First-principles data

According to r²SCAN, a Ga atom (bonded to 5 O; 3.73 Å from the defect) at an O vacancy (charge 0; the missing O was bonded to 1 Ga and 2 Zn; nearest metals Ga at 1.5 Å, Zn at 1.7 Å, Zn at 1.9 Å, Ga at 2.7 Å and Ga at 2.7 Å) in a-InGaZnO4 obtained at a quenching rate of 270 K ps⁻¹ (remark: not checked against measurements; a learned potential made the glass; includes a lasting rearrangement of the glass; with the core hole its sign may differ) has an initial-state Ga 1s binding-energy shift (relative to its element's mean in the defect-free film) of 0.00 eV and an initial-state Ga 1s binding-energy shift (relative to the same atom without the defect) of 0.09 eV.
At the r²SCAN level, a Ga atom (neighbours O at 1.86, 1.86, 1.87 and 1.90 Å; nearest metal Ga at 2.85 Å) in amorphous Ga2O3 (defect-free, quenched sample 3) (remark: not checked against measurements; a learned potential made the glass) shows an initial-state Ga 1s binding-energy shift (relative to its element's mean in the defect-free film) of 0.21 eV.